At the r²SCAN level, Ir3Mg5 (space group No. 65) shows a unscreened plasma energy of free electrons of 4.53 eV, a least unscreened plasma energy over polarisations of 3.19 eV, a lowest plasmon of 14.79 eV, a plasmonic quality −ε1/ε2 at 633 nm of 0.53, a sunlight absorbed by an opaque piece of 34 % and a daylight through a 10 nm film of 25 %.